Relaxed structures from a DFT study of B on Mg's site next to Ti on Mg's site in MgO (Fm-3m)

They can include metastable forms, forms that only their symmetry keeps from distorting, and reference structures, such as a clean host or a free molecule. Many lattices were held, and may come from another functional. Learned potentials proposed many of the starting structures, and made any amorphous part.

A supercell with the defect (1 B, 78 Mg, 80 O and 1 Ti atoms, charge +2, net moment 1 μB), relaxed in HSE06:
160
Lattice="4.2038 8.4076 -8.4076 8.4076 8.4076 4.2038 8.4076 -8.4076 4.2038" pbc="T T T"
Mg 4.205 6.316 -6.301
O 6.312 6.3 -6.305
Mg 6.306 8.411 -6.302
Mg 8.404 10.511 -6.293
Mg 8.408 4.205 -4.317
O 8.403 2.123 -4.205
Mg 10.519 2.104 -4.21
O 12.6 2.107 -4.191
O 2.105 4.204 -4.197
Mg 4.182 4.204 -4.223
O 6.331 4.2 -4.201
O 10.462 4.198 -4.157
Mg 12.599 4.205 -4.192
O 4.204 6.305 -4.195
Mg 6.312 6.32 -4.205
O 8.403 6.263 -4.161
Mg 10.497 6.297 -4.181
O 12.598 6.308 -4.201
O 6.313 8.402 -4.202
Mg 8.41 8.407 -4.194
O 10.508 8.4 -4.201
Mg 12.604 8.404 -4.195
O 8.416 10.514 -4.213
Mg 10.506 10.504 -4.184
O 12.612 10.498 -4.188
O 10.51 12.609 -4.192
O 12.612 14.726 -4.19
Mg 12.595 12.624 -4.147
Mg 8.422 1.994 -2.208
Mg 6.203 4.223 -2.202
O 8.404 -0.003 -2.079
Mg 10.522 -0.013 -2.102
O 12.607 0.006 -2.092
O 2.101 2.11 -2.095
Mg 4.184 2.089 -2.115
O 6.317 2.109 -2.091
O 10.481 2.116 -2.083
Mg 12.627 2.098 -2.102
O 14.722 2.106 -2.106
O 4.205 4.201 -2.079
O 12.618 4.202 -2.097
Mg 14.714 4.205 -2.102
O 6.313 6.281 -2.094
O 10.485 6.273 -2.083
Mg 12.613 6.309 -2.092
O 14.726 6.3 -2.113
O 8.407 8.429 -2.113
Mg 10.508 8.415 -2.092
O 12.612 8.4 -2.101
Mg 14.714 8.397 -2.108
Mg 8.41 10.515 -2.103
O 10.514 10.513 -2.097
Mg 12.608 10.499 -2.097
O 14.717 10.513 -2.108
Mg 10.502 12.609 -2.095
O 12.623 12.614 -2.093
Mg 14.71 12.612 -2.109
Mg 10.549 4.202 -2.039
Mg 8.402 6.357 -2.026
O 8.34 4.121 -1.767
B 7.878 3.667 -0.526
O 8.336 2.423 -0.07
O 6.634 4.119 -0.071
Mg 6.296 -2.124 -0.002
O 8.405 -2.128 0.005
Mg 10.513 -2.116 0.003
Mg 8.404 -0.121 0.001
O 2.103 0.003 0.001
Mg 4.179 -0.023 -0.001
O 6.327 -0.004 -0.002
O 10.465 0.038 -0.001
Mg 12.619 0.002 0.001
Mg 6.2 1.994 0.017
Mg 2.081 2.094 0
O 4.205 2.122 -0.004
Mg 10.557 2.125 -0.022
O 12.627 2.096 0
Mg 14.727 2.098 -0.001
Mg 4.093 4.205 -0.002
Mg 12.679 4.217 -0.007
O 14.735 4.206 -0.008
Mg 16.829 4.203 -0.005
Mg 10.462 6.315 -0.01
O 12.626 6.315 0.002
Mg 14.725 6.308 -0.01
O 16.826 6.301 -0.009
Mg 18.929 6.307 0.001
Mg 6.38 6.357 -0.005
O 8.414 6.444 0.007
O 10.526 8.426 0.005
Mg 12.607 8.401 -0.003
O 14.727 8.411 -0.001
Mg 16.82 8.379 -0.031
O 18.904 8.412 0.005
Mg 8.415 8.451 0.01
Mg 10.509 10.512 0
O 12.622 10.518 0.004
Mg 14.702 10.494 -0.02
O 10.65 4.203 0.074
Ti 10.453 4.214 2.036
Mg 6.309 -4.207 2.091
O 8.393 -4.204 2.114
Mg 10.486 -4.206 2.097
Mg 4.204 -2.096 2.093
O 6.299 -2.108 2.108
Mg 8.397 -2.118 2.116
O 10.502 -2.1 2.102
Mg 12.605 -2.088 2.107
O 4.211 -0.003 2.1
Mg 6.304 -0.016 2.121
O 8.399 0.036 2.063
Mg 10.499 -0.004 2.096
O 12.602 0.002 2.096
Mg 14.718 0.015 2.101
O 6.318 2.109 2.077
O 10.472 2.115 2.068
Mg 12.631 2.094 2.1
O 14.713 2.11 2.096
O 4.252 4.197 2.054
Mg 6.367 4.202 2.143
O 12.597 4.205 2.104
Mg 14.732 4.202 2.101
O 16.819 4.203 2.101
O 6.32 6.278 2.078
Mg 8.396 6.302 2.054
O 10.504 6.3 2.099
Mg 12.622 6.317 2.092
O 14.718 6.302 2.101
Mg 16.819 6.283 2.091
O 18.917 6.308 2.112
O 8.404 8.428 2.12
Mg 10.497 8.422 2.096
O 12.614 8.41 2.11
Mg 14.703 8.387 2.087
Mg 8.382 2.135 2.151
O 8.449 4.203 2.244
O 10.487 -4.202 4.203
Mg 10.495 -2.096 4.203
O 12.654 -2.143 4.193
O 10.509 -0.004 4.19
Mg 12.618 -0.004 4.197
O 14.7 0.023 4.198
Mg 10.508 2.083 4.216
O 12.596 2.104 4.188
Mg 14.712 2.106 4.2
O 16.814 2.114 4.208
O 10.515 4.203 4.155
Mg 12.621 4.203 4.198
O 14.707 4.202 4.198
Mg 16.813 4.194 4.204
Mg 10.499 6.325 4.213
O 12.607 6.306 4.196
Mg 12.632 -2.113 6.289
O 12.616 -0.006 6.295
Mg 14.721 0.008 6.301
Mg 12.613 2.089 6.282
O 14.703 2.111 6.309
Mg 16.809 2.106 6.312
O 12.604 4.204 6.279
Mg 16.81 -0.002 8.405
